Simulation summary

| Formula | Symmetry | System | Method | Remark | Result |
|---|---|---|---|---|---|
| monoclinic hafnium oxide | P2₁/c | Ta in an interstitial position, total spin moment of 0 μB in the +3 charge state and 1 μB in the +2 charge state | HISS + one-dimensional multiphonon theory with HSE06 coupling | the spin is unsure; a lower electronic state was found; other routes probably dominate; such values missed their lab check badly, and real capture can be far faster | electron trapping cross-section at 300 K, direct multiphonon mechanism, trap charge +3 before capture 7.3e-19 cm² |
| gallium nitride | - | Pd substitutional on Ga, total spin moment of 2 μB in the -1 charge state and 1 μB in the -2 charge state | HSE06 + one-dimensional multiphonon theory | other routes probably dominate; such values missed their lab check badly, and real capture can be far faster | electron trapping cross-section at 300 K, direct multiphonon mechanism, trap charge -1 before capture 9.3e-21 cm²; electron trapping cross-section at 150 K, direct multiphonon mechanism, trap charge -1 before capture 2.3e-21 cm²; electron trapping cross-section at 450 K, direct multiphonon mechanism, trap charge -1 before capture 1.8e-20 cm²; direct multiphonon electron capture coefficient at 300 K for the defect in charge state -1 2.4e-13 cm³/s; thermal activation energy of σ_n near 300 K, electron capture at q = -1 0.05 eV |
| 4H-silicon carbide | - | O in an interstitial position, total spin moment of 1 μB in the -1 charge state and 0 μB in the -2 charge state, with a metastable structure in the -1 charge state | r²SCAN + one-dimensional multiphonon theory with HSE06 coupling | one charge is never the lowest (negative U); the carrier changes its orbital on the way; such values missed their lab check badly, and real capture can be far faster | electron trapping cross-section at 300 K, direct multiphonon mechanism, trap charge -1 before capture 1.3e-21 cm² |
| silicon | - | vacancy–Zn defect pair (v_Si–Zn_Si), total spin moment of 0 μB in the 0 charge state and 1 μB in the -1 charge state | r²SCAN + one-dimensional multiphonon theory with HSE06 coupling | it has rearranged away from the named sites; the carrier changes its orbital on the way; from an extrapolated curve; other routes probably dominate; such values missed their lab check badly, and real capture can be far faster | electron trapping cross-section at 300 K, direct multiphonon mechanism, trap charge 0 before capture 3.5e-20 cm² |